Ga2SiSe (I-42d) by perturbation theory (r2SCAN) => high-frequency dielectric constant used as input to AMSET 11.0
Ba3BiN (P63/mmc), temperature: 600, bands: hse06, carriers: holes, doping: 19 by perturbation theory (r2SCAN) => high-frequency dielectric constant used as input to AMSET 9.6
ScAlCO (P63mc), temperature: 300, bands: hse06, carriers: electrons, doping: 19 by perturbation theory (r2SCAN) => high-frequency dielectric constant used as input to AMSET 7.0
WSeS (P-3m1) by perturbation theory (r2SCAN) => high-frequency dielectric constant used as input to AMSET 11.2
RbInTe<sub>2</sub> (I4/mcm) by perturbation theory (r2SCAN) => high-frequency dielectric constant used as input to AMSET 6.1
ordered Ga<sub>0.75</sub>Al<sub>0.25</sub>Se (P6<sub>3</sub>mc) by perturbation theory (r2SCAN) => high-frequency dielectric constant used as input to AMSET 6.6
SrBiSe<sub>2</sub>F (P2<sub>1</sub>/m), temperature: 900, bands: hse06, carriers: electrons, doping: 19 by perturbation theory (r2SCAN) => high-frequency dielectric constant used as input to AMSET 12.8
LaAgOS (P4/nmm), temperature: 900, bands: hse06, carriers: holes, doping: 19 by perturbation theory (r2SCAN) => high-frequency dielectric constant used as input to AMSET 6.2
HfSnO4 (P2/c), temperature: 600, bands: hse06, carriers: electrons, doping: 19 by perturbation theory (r2SCAN) => high-frequency dielectric constant used as input to AMSET 4.2
Li2SnS3 (Cc) by perturbation theory (r2SCAN) => high-frequency dielectric constant used as input to AMSET 4.4
RbCuHfSe3 (Cmcm), temperature: 600, bands: hse06, carriers: electrons, doping: 19 by perturbation theory (r2SCAN) => high-frequency dielectric constant used as input to AMSET 7.6
Cu<sub>2</sub>InGaTe<sub>4</sub> (I-4), temperature: 600, bands: hse06, carriers: holes, doping: 19 by perturbation theory (r2SCAN) => high-frequency dielectric constant used as input to AMSET 11.8